Formula, Case, Functional, Remark, Assigned motion's contribution to the vibrational band [%]
clean Ru(0001) surface, "band of the rock of CH3 bonded to C (mixed with the C-C stretch of CH3 bonded to C; the lower in wavenumber of 2 such; one mode per cell) at the reacting site after the step EtSH → SEt* + H* (EtSH dissociates at a bond to H), 1.0 nm² cell", r2SCAN+rVV10, the product may have lower forms, 56
amorphous SiO2 with 4.1 OH per nm², "band of the bend of CH bonded to two C and Hf (mixed with the C-C stretch of CH bonded to two C and Hf; the 2nd highest in wavenumber of 5 such; 2 modes per cell) at the reacting site before the step O-H* + O-Hf(C5H5)(NMe2)2* → (O)2Hf(C5H5)(NMe2)* + HNMe2 (earlier: HfCp(NMe2)3 binds at O-H and loses NMe2 as HNMe2), 1.5 nm² cell", r2SCAN+rVV10, "one small patch, and a learned potential made the glass", 75
otherwise H-saturated Si(110) surface, "band of the Ge-Si stretch of SiH2 bonded to Cl and Ge (mixed with the motion of the slab's own bonds; one mode per cell) at the reacting site before the step SiH2Cl* → SiH* + HCl(g) (at two bonded surface atoms (Ge-SiH2Cl and Ge-H)), 1.3 nm² cell", r2SCAN+rVV10, "less sure, as it couples to atoms that were held", 74
bare AlN(10-10), "band of the antisymmetric deformation of CH3 bonded to Si (mixed with the antisymmetric deformation of CH3 bonded to Al and Si; 4 modes per cell) at the reacting site after the step SiMe3(NMe2) → SiMe3* + NMe2*, 0.9 nm² cell", r2SCAN+rVV10, the product may have lower forms, 66
hydroxylated α-Al₂O₃(0001) (15.3 bridging OH/nm²), "band of the symmetric Mo-F stretch of F bonded to Mo (mixed with the bend of OH bonded to two Al; one mode per cell) at the reacting site after the step O-H* + O-MoF5* → (O)2MoF4* + HF (earlier: MoF6 binds at O-H and loses F as HF), 1.4 nm² cell", r2SCAN+rVV10, "the product may have lower forms; less sure, as it couples to atoms that were held", 49
"fluorinated monoclinic HfO2(-111), with 18.3 F per nm²", "band of the Hf-F stretch of F bonded to two Hf (mixed with the antisymmetric Hf-F stretch of F bonded to three Hf; skeletal bend at Hf bonded to five F and three O; 6 modes per cell), 1.3 nm² cell", r2SCAN+rVV10, "less sure, as it couples to atoms that were held", 49
β-Si₃N₄(0001) surface terminated with 6.0 NH₂ and 6.0 NH per nm², "band of the bend of NH bonded to two Si (the lower in wavenumber of 2 such; one mode per cell) at the reacting site before the step N-H* + SiMe3Cl → N-SiMe2Cl* + CH4, 1.5 nm² cell", r2SCAN+rVV10, "less sure, as it couples to atoms that were held", 80
adsorbate-free Ge(001)-(2x1), "band of the wag of SiH2 bonded to Ge and Si (mixed with the twist of SiH2 bonded to Ge and Si; one mode per cell) at the reacting site after the step Si2H6(g) → Si2H5* + H* (at neighbouring atoms of two dimers in one row (bare Ge and bare Ge)), 2.6 nm² cell", r2SCAN+rVV10, the product may have lower forms, 60